Simulation summary

ωB97M-V/SMD//B3LYP-D4 with no outer waters run on [Ru(C6H5O)(H2O)5]²⁺ complex in water, octahedral, doublet, ligand bound by 1 phenolic O; ligand, in any protonation state: phenolate finished: intrinsic atomic orbital charge on Ru = 1.36 e, intrinsic atomic orbital charge on the phenolate ligand = -0.45 e, mean intrinsic atomic orbital charge per water ligand = 0.22 e, intrinsic atomic orbital charge on the most positive H = 0.452 e, spin population on Ru = 0.84
ωB97X-D3(BJ) run on gaseous AsH2(NHMe)⁺, doublet, cation of: (methylamino)arsine finished: zero-point energy = 1.906 eV
DD-PBE0 on HSE06 geometries run on alpha-quartz SiO2 (space group P3221), Mg on Si's site next to N on O's site, charge -1, spin 1, about C1 symmetry, nucleus: Si with 3 O at 1.60 Å and 1 N at 1.76 Å, 1.76 Å from the atom with the most spin finished: net spin on the atom (in its Voronoi cell) = 0.020 electrons
rev-vdW-DF2 run on dissociation step *CCCHCHCHCC → *CHCHCC + *CHCC on the (110) facet of Mo finished: C-C distance in the transition state (breaking bond) = 2.16 Å, magnitude of the transition state's imaginary frequency (rigid slab) = 317 cm-1, net Bader charge on the adsorbate in the transition state = -2.99 e, zero-point correction to the forward barrier = -0.12 eV
DFT (r2SCAN) run on fcc-Cu(111)/melt-quenched-TaN/fcc-Cu(111) stack with a barrier of about 10 Å, lowest total energy of 3 small trial structures, bottom layer first, close-packed directions parallel, both leads aligned with one another (remark: a learned potential made the glass) finished: mean Bader charge of the interlayer's N atoms = -1.66 e, mean Bader charge of the interlayer's Ta atoms = 1.79 e
HSE06 on r2SCAN geometries run on InGaZnO4 (amorphous, quench rate = 270 K/ps), O atom (bonded to 3 In and 1 Zn; to 2 In and 2 Zn without the defect; 2.83 Å from the defect) at an O vacancy holding one H (charge -1; as H on metal; the missing O was bonded to 2 In and 1 Zn; nearest metals In at 1.9 Å, In at 2.0 Å, In at 2.6 Å, Ga at 3.2 Å and Ga at 3.3 Å) (remark: such values missed their lab check; a learned potential made the glass; metals trap two of the electrons, and in HSE06 such forms are almost never as stable as charge +1; includes a lasting rearrangement of the glass) finished: quadrupole coupling C_Q of ¹⁷O = 4.00 MHz
r2SCAN on r2SCAN+rVV10 geometries run on a free-standing (011) film of 5 cation layers cut from antipolar orthorhombic (Pbca) Hf0.5Zr0.5O2, indexed on a 10.0 × 5.2 × 5.1 Å cell, Hf and Zr in alternate planes, bare (remark: not checked against measurements) finished: energy of the crystal that it was cut from relative to the bulk monoclinic (P21/c) phase = 40.9 meV per cation
ωB97M-V/SMD//B3LYP-D4 run on reaction of HCl with Si(OH)(NHSiH3)3 in water to give SiH3(NH2) and SiCl(OH)(NHSiH3)2, 1 molar in pure water, molecules treated as undissociated, explicit solvent omitted (remark: checked against only a few measurements) finished: Gibbs energy of reaction at 25 °C = -30.8 kJ/mol, electronic energy of reaction = -28.3 kJ/mol
rev-vdW-DF2 run on reaction Mo((CH3)3CN)(N(CH3)2)* → Mo(N(CH3)2)* + (CH3)3CN* on Si-terminated Mo3Si(110) (remark: the barrier may be too low, as DFT didn't follow the whole path) finished: Mo-N distance in the transition state (breaking bond) = 2.92 Å, magnitude of the transition state's imaginary frequency (rigid slab) = 75 cm-1, net Bader charge on the adsorbate in the transition state = -0.88 e, zero-point correction to the forward barrier = -0.06 eV
r2SCAN+rVV10 run on a free-standing (-111) film of 5 cation layers cut from monoclinic (P21/c) HfO2, with 1 HF taken up on each face per 44 Å² cell (remark: not checked against measurements; sensitive to the arrangement of H) finished: mean cation Bader charge in cation layer 1 (counted from the face with the higher vacuum level) = 2.66 e, mean cation Bader charge in cation layer 2 (counted from the face with the higher vacuum level) = 2.66 e, mean cation Bader charge in cation layer 3 (counted from the face with the higher vacuum level) = 2.65 e, mean cation Bader charge in cation layer 4 (counted from the face with the higher vacuum level) = 2.66 e, mean cation Bader charge in cation layer 5 (counted from the face with the higher vacuum level) = 2.66 e
r2SCAN (VASP) run on cubic gallium phosphide (GaP) (space group F-43m, no. 216), Sb substituting for P at an intrinsic stacking fault (ISF) on (111), charge state 0, relative to its bulk site (remark: not checked against measurements) finished: site energy (0.4 Å from the fault's middle towards the anion face, in hexagonal stacking) = -0.042 eV, site energy (2.8 Å from the fault's middle towards the cation face, in hexagonal stacking) = -0.032 eV, site energy (3.6 Å from the fault's middle towards the anion face, in cubic stacking) = -0.009 eV, site energy (5.9 Å from the fault's middle towards the cation face, in cubic stacking) = -0.001 eV, site energy (9.9 Å from the fault's middle towards the anion face, in cubic stacking) = 0.000 eV
PBE0-D3(BJ) run on gaseous GeMe3(NMe2) finished: shortest Ge-C distance (centre to ligand) = 1.945 Å, longest Ge-C distance (centre to ligand) = 1.956 Å, Ge-N distance (centre to ligand) = 1.853 Å, intrinsic atomic orbital charge on the central Ge = 1.11 e, Bader charge on the central Ge = 1.75 e
RPBE//rev-vdW-DF2 run on reaction C6H6* → cyclo[CCHCHCHCHCH]* + H* on Si-terminated tetragonal WSi2(112) (remark: not checked against measurements) finished: reaction energy (each species adsorbed separately) = -0.82 eV
RPBE + transition-state theory with a kT/h prefactor run on Si dangling bond with mixed back-bonding (two C, one N) near nitrided-SiO2-covered 4H-SiC(11-20), 0.6 Å into the 4H-SiC from interface 2, total charge 0, reaction: Si-H → bare Si + H on a nearby anion (remark: one path at one site in one model; the same calculation in HSE06 missed its lab check) finished: log10 of the zero-point-corrected forward rate per second (at 125 °C) = -24.8, log10 of the zero-point-corrected forward rate per second (at 400 °C) = -9.2, log10 of the zero-point-corrected reverse rate per second (at 125 °C) = -2.8, log10 of the zero-point-corrected reverse rate per second (at 400 °C) = 3.9
r2SCAN-D4//ωB97X-D3(BJ) run on gas-phase ion-pair formation e⁻ + HfCp2(NH2) → HfCp2⁺ + NH2⁻ + e⁻ (remark: not checked against measurements) finished: thermochemical threshold energy at 0 K = 9.28 eV
DD-PBE0 on HSE06 geometries run on diamond cubic Si (space group Fd-3m), interstitial Re, charge -1, spin 1, about Td symmetry, nucleus: Si with 4 Si at 2.35 to 2.38 Å and 1 Re at 2.71 Å, 2.71 Å from the atom with the most spin, mean of 6 alike (remark: sensitive to the k-mesh; rough, as it's sensitive to the k-mesh; the isotropic part lacks core polarization) finished: isotropic ²⁹Si hyperfine coupling a = 8.30 MHz, axial ²⁹Si hyperfine coupling b (A∥ = a + 2b) = -0.33 MHz
DFT (r2SCAN) run on monoclinic GaAl7N8 (space group Cm, no. 8), molybdenum replacing gallium (MoGa), alloy with an ordered atomic arrangement (remark: the spin is unsure) finished: local moment on the Mo atom (charge +1, in its PAW sphere) = 1.61 μB, local moment on the Mo atom (charge -1, in its PAW sphere) = 2.72 μB, local moment on the Mo atom (charge -2, in its PAW sphere) = 3.20 μB
transition-state theory on RPBE with r2SCAN+rVV10's prefactor run on Ge/Ir(111) (single adatom) (remark: the same calculation in r2SCAN+rVV10 missed its lab check on barriers) finished: rate per path of hopping in the easiest direction (25 °C) = 3.8e+09 s⁻¹, rate per path of hopping in the easiest direction (100 °C) = 1.4e+10 s⁻¹, rate per path of hopping in the easiest direction (250 °C) = 6.1e+10 s⁻¹
DFT-PBEsol run on Σ5 (310)[001] symmetric tilt coincidence-site-lattice boundary in CsCl-type RuAl with Co occupying the Ru site, 0.84 nm² per solute atom (remark: not checked against measurements; the host has moments that may be an artifact) finished: Rice-Wang change in the work of separation per solute atom (negative if embrittling) (solute at its most stable site on either fracture surface) = -0.54 eV
HSE06 on r2SCAN geometries run on Bi interstitial in a-SiO2, E_F = (E_VBM + E_CBM)/2 (remark: not checked against measurements; a learned potential made the glass) finished: most stable charge state = 1 e
r2SCAN+rVV10 run on uncovered (111) face of copper, C atom (in C8H8O2Ru; bonded to O and Ru, and to Cu of the surface; one of 2 alike) of reacted tricarbonyl(1,3-cyclohexadiene)ruthenium (split into C8H8O2Ru (on Cu) and CO (on Cu)), adsorption density 1.14 nm⁻² (remark: other products may be lower) finished: bond length C-O = 1.16 Å, bond length C-Ru = 1.91 Å, bond length C-Cu (to the surface) = 2.21 Å, height above the adsorbate-free surface's top heavy atom = 2.3 Å
r2SCAN+rVV10 run on β-phase Si3N4(0001) with surface group densities of 6.0 nm⁻² (NH2) and 6.0 nm⁻² (NH), reaction N-H* + W(NtBu)2(NMe2)2 → N-W(NtBu)2(NMe2)* + HNMe2 (first ligand exchange), 1.50 nm² supercell finished: length of the new W-N bond in the product = 1.98 Å
DFT (r2SCAN) run on one N atom replacing one O atom in amorphous Ga-Zn oxide (Ga:Zn atomic ratio 1:1), 3-fold O site, pre-defect distances 1.83/1.84 Å to Ga and 1.98 Å to Zn (remark: a learned potential made the glass; not checked against measurements, and a related check on crystals missed; a single hole may be bound too weakly; one site in one model) finished: transition level below conduction band (0/-1) = 1.00 eV, transition level above valence band (0/-1) = 0.85 eV
LAK run on SrPd2Si2 (space group I4/mmm), r2SCAN structure finished: mean Fermi velocity = 6.52 ×10⁵ m/s